According to PBEsol, Zr3Ti6CN2 [C2/m] (+1.6% biaxial strain in the (001) plane) (remark: without LO-TO splitting) has a highest optical phonon frequency at Γ of 662 cm-1.
At the PBEsol level, Cs3NbSeTe3 [R3m] (remark: without LO-TO splitting) shows a highest optical phonon frequency at Γ of 318 cm-1.